Cs2Te3 (Immm), (100) surface, 8.8 Å film; r2SCAN; IP: 3.45 eV
Ir6CoGa5 (Immm), (001) surface, 19.1 Å film; HSE06 (remark: doubtful); WF: 5.02 eV
SnGe2N4 (I-42d, tetragonal), Bi dopant on a Sn site, 1 in 4; HISS; calculated largest energy gap near the Fermi level: 0.971 eV; calculated electronic gap between occupied and empty levels: 0.856 eV; net spin magnetisation per cell: 1 μB; max. atomic spin moment m_s: 0.177 μB
Ni9Co3Fe4 (R-3m, rhombohedral), Mo dopant on a Fe site (next to 3 Co and 9 Ni), 25% Mo; HSE06; D(E) averaged from about 0.4 eV below to about 0.4 eV above E_F: 0.335 states/eV per atom; spin polarization ratio near the Fermi energy: 22.16 %; net spin magnetisation per cell: 20.54 μB; max. atomic spin moment m_s: 3.485 μB
Ca2PtAu (Amm2), neutral Pt-on-Au antisite, 24-atom cell, from the pure elements; PET-OMAD-S (machine-learned potential); defect formation enthalpy ΔH_f: -0.05 eV
MgScZr2 (Pmm2), neutral Zr vacancy (next to 2 Mg, 4 Sc and 6 Zr), 32-atom cell; r2SCAN; mean outward NN displacement Δr around the defect: 0.002 Å; maximum host-atom displacement: 0.118 Å
cadmium oxide (CdO) (P63mc, hexagonal), neutral O monovacancy (site 1 of 2), 32-atom cell, O-rich; MACE-MPA-0 (machine-learned potential); defect formation enthalpy ΔH_f: 2.73 eV
Ru2MoZr3Si3 (Amm2, orthorhombic); r2SCAN; formation energy per atom: -0.93 eV/atom
Bi2In6Au (P2/m, monoclinic); LDA; calculated energy band gap: 0.00 eV
Sn2In3RhSc3 (P-62m, hexagonal); PET-OMAD-S (machine-learned potential); formation energy per atom: -0.58 eV/atom
PtFeSr4O8 (Cmmm, orthorhombic); PBEsol+DMFT; max. long-lived d moment (PM state): 3.784 μB; maximum instantaneous local moment of a d shell: 3.922 μB
Ni3PdZr3P4 (Pm, monoclinic); SevenNet-l3i5 (machine-learned potential); cell volume per atom: 15.4 Å³/atom